Formula & Case & Functional & ¹¹B isotropic HFCC [MHz] & A$_{dip}$(¹¹B) (A∥ = A$_{iso}$ + 2A_dip) [MHz] & ¹¹B quadrupolar coupling constant C$_{Q}$ [MHz] & Voronoi spin population of the atom [electrons] \\
\hline
hexagonal boron nitride & antisite N on the B sublattice paired with a vacant B site (N$_{B}$–Vac$_{B}$), at the measured lattice, charge 0, spin 1/2, about Cs symmetry, nucleus: B with 3 N at 1.39 to 1.47 Å, 1.39 Å from the atom with the most spin & PBEsol on HSE06 geometries & -4.99 & 3.40 & 3.37 & 0.001 \\